According to r2SCAN on r2SCAN+rVV10 geometries, a substrate-free HfO2 film with a thickness of 8 cation layers, cut parallel to the (100) plane of the polar Pca21 crystal (polar axis ∥ c, uncapped, with in-plane lattice relaxation, areas quoted as cut) (remark: not checked against measurements) has an E_surf (mean of both faces) of 1.54 J/m², a relative energy with the bulk monoclinic (P21/c) phase set to zero of 365.6 meV per cation, a bulk energy difference ΔE, parent phase minus monoclinic (P21/c) phase of 61.7 meV per cation and an absolute value of the vacuum-level discontinuity across the film of 0.00 eV.
At the r2SCAN on r2SCAN+rVV10 geometries level, a free-standing ZrO2 slab (parent phase: antipolar orthorhombic Pbca, orientation: (100), cation layers: 6) (top and bottom surfaces each with 4 H2O added per 27 Å², Miller indices of the 10.1 × 5.3 × 5.1 Å cell) (remark: the same calculation in r2SCAN+rVV10 missed its lab check) shows an E_surf (mean of both faces, relative to the crystal and free H2O at 0 K) of -0.89 J/m² and an adsorption energy per H2O relative to the bare film (negative if favorable) of -1.158 eV.